Simulation summary

| formula | space group | theory | max abs(m) in Co atomic spheres [μB] |
|---|---|---|---|
| MgCoGe2O6 | P21/c | HSE | 2.62 |